DFT results

* MgCd2HgSe4 (Amm2): r2SCAN+D3(BJ) electron effective mass 0.09 m_e
* Al₂BP₃ (I4̄m2): PBEsol electron effective mass 0.33 m_e
* Zn₄BeMgSe₂Te₄ (Cm): r2SCAN-L electron effective mass 0.16 m_e
* ordered CsIn₀.₅Ga₀.₅H₂ (Amm2): LDA (remark: doubtful) electron effective mass 0.13 m_e
* MoW₂S₅Se (Cm): SCAN+rVV10 (remark: doubtful) electron effective mass 0.62 m_e
* BeAg2I4 (I-42m): PBEsol electron effective mass 0.23 m_e
* RhNaRb₂I₂Br₄ (C2/m): TASK (remark: doubtful) electron effective mass 1.49 m_e
* TlGaSrS₄ (P4/nbm): HSE06 electron effective mass 0.36 m_e
* BAl3P3Sb (Amm2): PBEsol electron effective mass 0.33 m_e
* ordered Zn₀.₇₅Cd₀.₂₅AsP (P1): r2SCAN electron effective mass 0.24 m_e
* ZnSiN₂ (R3̄m): WC electron effective mass 0.43 m_e
* Mg₄GeSe₅ (I4/m): WC (remark: doubtful) electron effective mass 0.34 m_e
* In2OTe2 (I41md): PBEsol electron effective mass 0.13 m_e
* ordered FrMg₀.₅Zn₀.₅I₃ (P3̄m1): r2SCAN electron effective mass 0.71 m_e
* Cd₂HgBeS₄ (R3m): HSE06 electron effective mass 0.18 m_e
* ordered Mg₀.₅Zn₀.₅SiSbP (C2): r2SCAN electron effective mass 0.21 m_e